Calculated properties

crystal	space group	functional	lowest zone-center optical phonon frequency (negative if imaginary) [cm^-1]
Al7CuCo4Rh2	Amm2	MACE-MPA-0 (machine-learned potential)	54.99